Simulation summary

* orthorhombic Ag2YSr (Amm2): r²SCAN interband part of Im ε(ω) at a photon energy of 0.5 eV 71, interband part of Im ε(ω) at a photon energy of 0.75 eV 60, interband part of Im ε(ω) at a photon energy of 1 eV 31, interband part of Im ε(ω) at a photon energy of 1.25 eV 25, interband part of Im ε(ω) at a photon energy of 1.5 eV 14, interband part of Im ε(ω) at a photon energy of 2 eV 8.6